Simulation summary

Hf₀.₅Zr₀.₅O₂:Al (6.25 cat%) in the monoclinic P21/c phase with compensating V_O on 1.56% of sites, clamped to the polar phase's (001) plane at +1% biaxial strain, in its own lowest orientation, one quasi-random Hf15Zr15Al2O63 cell | DFT-r2SCAN (remark: not checked against measurements) | ΔE relative to the polar Pca2_1 film: -50.5 meV per formula unit
amorphous indium gallium oxide with an atomic In:Ga ratio of 3:1, Ga atom (bonded to 4 O; 2.89 Å from the defect) at an O vacancy (charge 0; the missing O was bonded to 4 In; nearest metals In at 1.7 Å, In at 2.3 Å, In at 2.6 Å, In at 2.7 Å and Ga at 2.9 Å) | DFT-r2SCAN (remark: not checked against measurements; a learned potential made the glass; it may ionize in a larger cell; with the core hole its sign may differ) | Ga 1s XPS binding energy shift (initial-state approximation) referenced to the mean of all Ga sites in the defect-free film: 0.15 eV | ΔE_B(Ga 1s, initial state) with respect to the same site in the defect-free cell: -0.01 eV
aminated m-HfO₂(001) bearing 3.8 μ-NH₂ and 3.8 μ-OH per nm², recoil ejection of O from the surface, kick along the outward normal to the O atom, which has 2 O-Hf bonds to the surface and lies 1.25 Å below the highest atom, 1.06 nm² cell at 0 K, one trajectory after a recoil of 11.03 eV | r²SCAN molecular dynamics | ΔPE at 55.24 fs: 9.16 eV | ΔPE at 67.24 fs: 9.27 eV
Al4Sb3As (P-43m), Te on As's site, an ordered alloy | DFT-HSE06 (remark: a further charge may be stable; this method missed its lab check) | max. stable charge state q: 1 e | minimum stable charge q_min: 0.00 e
gas-phase reaction CH2CNCCH → CHCNC + CH2 | a collision-limit estimate on ωB97M(2)//PBE0-D3(BJ) with Lindemann falloff (remark: not checked against measurements; the products need a change of spin) | log10 of the upper limit to the rate constant in s⁻¹ at 300 °C in 100 Pa of N₂: -18.3
wurtzite AlN (P6₃mc), substitutional Ca on the Al site adjacent to substitutional Ca on the Al site, in its lowest form at each charge | DFT-r2SCAN (remark: not checked against measurements) | relaxation volume in charge state 0: 23.8 Å³ | slope of the defect formation energy versus biaxial strain in the (001) plane (tensile positive) for charge state 0: -580 meV/% | strain derivative of the defect formation energy for uniaxial stress along [100] (tensile strain positive), charge state 0, minimum over defect orientations: -217 meV/% | rate of change of the formation energy with uniaxial-stress tensile strain along [100], q = 0, highest value over orientations: -196 meV/%
the reaction Zr(CH3O)(CH3)* → Zr(CH3O)* + CH3* on Al-terminated D023-ZrAl3(110) | rev-vdW-DF2 (remark: this method missed its lab check; the saddle has no imaginary mode on a rigid slab) | energy barrier for the surface reaction from the adsorbed initial state: 0.77 eV
HfZrO₄ (Pc), substitutional Sc on the Hf site adjacent to substitutional Ta on the Hf site, polar orthorhombic phase, Hf and Zr in alternate (001) planes, charge +1, spin 1/2, about C1 symmetry, nucleus: Zr with 7 O at 2.02 to 2.27 Å, 2.27 Å from the atom with the most spin | DFT-HSE06 (remark: the isotropic part lacks core polarization) | axial hyperfine parameter b of ⁹¹Zr (defined by A∥ = a + 2b): 0.35 MHz
first-order saddle point for water cleavage of the Ta-O bond of TaO(OH)₂-OTaO(OH)₂ (a cluster model of Ta₂O₅) in the aqueous phase, 2 further explicit waters, in pure water, hydrolysis; at this point: Ta-O breaks | B3LYP-D4/C-PCM | d(Ta–O) for the bond to the leaving group: 3.066 Å | magnitude of the imaginary wavenumber: 74 cm-1
the gas-phase protolysis Pt(CH2CHCH2)2 + HI → Pt(CH2CHCH2)I + CH3CHCH2 | transition-state theory with Eckart tunneling on ωB97M-V//ωB97X-D3(BJ) (remark: this method missed its lab check on rates) | log10 of the per-collision reaction probability at 100 °C in the high-pressure limit: -8.4 | log10 of the per-collision reaction probability at 200 °C in the high-pressure limit: -7.4 | log10 of the per-collision reaction probability at 300 °C in the high-pressure limit: -6.8 | log10 of the per-collision reaction probability at 400 °C in the high-pressure limit: -6.3
Nb4 cluster adsorbed on clean GaN(101̄0), unreacted with the surface | HSE06+D3(BJ)//r²SCAN+rVV10 (remark: the same calculation in r2SCAN+rVV10 missed its lab check; the flat form isn't level) | heaped or upright minus flat-lying energy difference: 1.58 eV
gas-phase formation of Ta(NH₂)₄F and HF from Ta(NH₂)₃F₂ and NH₃ by protonolysis | collision-limit rate theory on r²SCAN-D4//ωB97X-D3(BJ) (remark: the same calculation in ωB97M-V missed its lab check on rates; no saddle was found, and the real rate may be far lower) | decadic logarithm of an upper limit on the reaction rate constant in cm³ per molecule per second at 100 °C in the high-pressure limit: -25.1 | decadic logarithm of an upper limit on the reaction rate constant in cm³ per molecule per second at 200 °C in the high-pressure limit: -21.8 | decadic logarithm of an upper limit on the reaction rate constant in cm³ per molecule per second at 300 °C in the high-pressure limit: -19.6 | decadic logarithm of an upper limit on the reaction rate constant in cm³ per molecule per second at 400 °C in the high-pressure limit: -18.0
argutite (GeO₂), B at an interstitial site, charge +3, no free-carrier scattering, averaged over directions | PBEsol (partly with r²SCAN force constants) + T-matrix and Boltzmann transport (remark: the same calculation in r2SCAN missed its lab check on dopants that give free carriers; the defect's scattering is probably a little low) | defect concentration n_d that lowers κ_L by 10% at 300 K: 2.5e+19 cm^-3 | defect concentration n_d that lowers κ_L by 50% at 300 K: 3.5e+20 cm^-3
reaction Rh(CH2CHCH2)(CO)2* → Rh(CH2CHCH2)(CO)* + CO* on Si-terminated MnP-type RhSi(011) (axes b < a < c) precovered with 20.2 Rh per nm², 1.58 nm² cell | harmonic transition-state theory on rev-vdW-DF2 (remark: this method missed its lab check on clean surfaces' barriers; the surface itself rearranges; may be too fast, as any rise to the separated fragments isn't counted) | log10 of the reactive sticking coefficient at 300 °C: 0.0
MoP (P6̄m2), Sc diffusion via vacancies, on Mo's site, paired with a vacancy of Mo | DFT-r2SCAN (remark: this method missed its lab check; a structure wasn't relaxed in its final electronic state) | E_a for diffusion at constant c_v: 3.87 eV
β-Si₃N₄(0001) with NH₂ and NH coverages of 6.0 and 6.0 nm⁻², band of the twist of NH2 bonded to Hf and Si (the highest in wavenumber of 3 such; one mode per cell) at the reacting site after the step N-H* + HfBr4 → N-HfBr3* + HBr, 1.5 nm² cell | rev-vdW-DF2 (remark: not checked against measurements; the product may have lower forms) | infrared intensity per cell for polarization perpendicular to the surface: 4.2 km/mol